Simulation summary

At the r2SCAN level, ordered In2As0.5P0.5Bi (I-4, #82) (ε_biax = +1.5% in the (001) plane) shows a strain energy of 2.747 meV per atom and an average of the two in-plane principal stresses (tension taken as positive) of 0.894 GPa. According to PET-OMat-S (machine-learned potential), Al2GaPAs2 (I-4m2, #119) (ε_biax = +3.6% in the (001) plane) has a strain energy of 19.11 meV per atom and an average of the two in-plane principal stresses (tension taken as positive) of 3.618 GPa.